{"formula": "MoBr3* dissociation to MoBr2* + Br* over Si-precovered, Si-terminated Mo3Si(110) (17.7 adatoms/nm²)", "case": "1.35 nm² cell", "xc": "r2SCAN+rVV10//rev-vdW-DF2", "remark": "the same calculation in rev-vdW-DF2 missed its lab check on clean surfaces' barriers; the surface itself rearranges; an adsorbed state may be short-lived; the search may have missed a lower arrangement of the layer", "activation barrier from the adsorbed reactant [eV]": 0.09}
{"formula": "reaction Al(C2H5)2(EtCp)* → Al(C2H5)2* + (EtCp)* on Al-terminated NiAl(100)", "xc": "rev-vdW-DF2", "remark": "this method missed its lab check; an adsorbate's ring lies on the surface, and has nearly left its metal", "activation barrier from the adsorbed reactant [eV]": 0.62}
{"formula": "the reaction SiH3SiH2SiH2* → SiH2SiH2* + SiH3* on Mo/Si-terminated tetragonal MoSi2(110)", "xc": "rev-vdW-DF2", "remark": "this method missed its lab check; a bond is so stretched that an adsorbate may be little more than its pieces", "activation barrier from the adsorbed reactant [eV]": 0.41}
{"formula": "the reaction CH3CH(CH3)OH* → CH3CH(CH2)OH* + H* on Ir(111) precovered with 3.1 acac per nm²", "case": "1.61 nm² cell, acac: acetylacetonate", "xc": "rev-vdW-DF2", "remark": "this method missed its lab check on clean surfaces' barriers; the layer has a lower arrangement that the search missed; the layer rearranges into a higher form than its reference, and a lower one may exist; the search may have missed a lower arrangement of the layer", "activation barrier from the adsorbed reactant [eV]": 1.38, "energy of the transition state relative to the gas-phase reactant [eV]": 0.86}
{"formula": "O3* → O2* + O* on Rh(111) precovered with 9.9 CO/nm²", "case": "1.01 nm² cell", "xc": "rev-vdW-DF2", "remark": "this method missed its lab check on clean surfaces' barriers; it may split as it lands", "activation barrier from the adsorbed reactant [eV]": 0.00}
{"formula": "N2O* → NO* + N* on Mo(110) precovered with 10.7 CO/nm²", "case": "1.12 nm² cell", "xc": "RPBE//rev-vdW-DF2", "remark": "an adsorbed state may be short-lived; the barrier may be too high, as the path starts above the reactants' lowest state; the reactant is unbound in this method, so this means little", "activation barrier from the adsorbed reactant [eV]": 0.17}
{"formula": "reaction Si2H6* → 2 SiH3* on Si-terminated C54-TiSi2(111) precovered with 5.9 I per nm²", "case": "1.36 nm² cell", "xc": "optB88-vdW//rev-vdW-DF2", "remark": "the same calculation in rev-vdW-DF2 missed its lab check on clean surfaces' barriers; the layer has a lower arrangement that the search missed; the saddle has no imaginary mode on a rigid slab; the surface itself rearranges; the layer rearranges into a higher form than its reference, and a lower one may exist", "activation barrier from the adsorbed reactant [eV]": 1.47, "energy of the transition state relative to the gas-phase reactant [eV]": 0.97}
{"formula": "reaction HI* → H* + I* on Ru(0001) precovered with 1.3 cod per nm²", "case": "1.59 nm² cell, cod: 1,5-cyclooctadiene", "xc": "RPBE//rev-vdW-DF2", "remark": "the saddle is mainly another motion than the bond's breaking", "activation barrier from the adsorbed reactant [eV]": 0.05, "reverse activation barrier from the separately adsorbed products [eV]": 2.33}
{"formula": "Ni(PF3)3(ads) → Ni(PF3)2(ads) + PF3(ads) on NiSi(010) (Ni–Si termination, axis order b < a < c)", "xc": "rev-vdW-DF2", "remark": "this method missed its lab check; the surface itself rearranges", "activation barrier from the adsorbed reactant [eV]": 0.18}
{"formula": "the reaction Mo(NH3)P* → MoP* + NH3* on Mo/N-terminated β-Mo2N(001)", "xc": "optB88-vdW//rev-vdW-DF2", "remark": "the same calculation in rev-vdW-DF2 missed its lab check", "activation barrier from the adsorbed reactant [eV]": 0.84}
{"formula": "reaction Co(tmeda)Cl2* → Co(CH3N(CH2)CH2CH2N(CH3)CH3)Cl2* + H* on Co/Si-terminated CoSi(100) precovered with 10.2 H per nm²", "case": "1.56 nm² cell, tmeda: tetramethylethylenediamine", "xc": "RPBE//rev-vdW-DF2", "remark": "the reactant is unbound in this method, so this means little", "activation barrier from the adsorbed reactant [eV]": 1.69}
{"formula": "decomposition of surface-bound PF2 to surface-bound PF and fluorine adatom on Pt(111)", "xc": "optB88-vdW//rev-vdW-DF2", "remark": "the same calculation in rev-vdW-DF2 missed its lab check", "activation barrier from the adsorbed reactant [eV]": 1.15}
{"formula": "the reaction SiHCl3* → SiHCl2* + Cl* on Si-terminated NiSi2(111) precovered with 8.7 Cl per nm²", "case": "1.15 nm² cell", "xc": "r2SCAN+rVV10//rev-vdW-DF2", "remark": "the same calculation in rev-vdW-DF2 missed its lab check on clean surfaces' barriers; the surface itself rearranges; the barrier may be too high, as the path starts above the reactants' lowest state; the layer rearranges into a higher form than its reference, and a lower one may exist", "activation barrier from the adsorbed reactant [eV]": 3.18}
{"formula": "CH2CC* → CHCC* + H*, Al/Cu-terminated θ-CuAl2(101)", "xc": "rev-vdW-DF2", "remark": "this method missed its lab check; the surface itself rearranges; the barrier may be far too high, as the path may not begin at the reactant's lowest pose", "activation barrier from the adsorbed reactant [eV]": 1.46}
{"formula": "AlCl3* → AlCl2* + Cl* on I-precovered, Al-terminated Al3Ta(110) (5.7 I/nm²)", "case": "1.4 nm² cell", "xc": "optB88-vdW//rev-vdW-DF2", "remark": "the same calculation in rev-vdW-DF2 missed its lab check on clean surfaces' barriers", "activation barrier from the adsorbed reactant [eV]": 0.62}
{"formula": "reaction Al(CH3CH(CH2)CH3)(CH3O)* → Al(CH3CH(CH2)CH3)* + CH3O* on Al-terminated D023-ZrAl3(110)", "xc": "rev-vdW-DF2", "remark": "this method missed its lab check", "activation barrier from the adsorbed reactant [eV]": 0.61}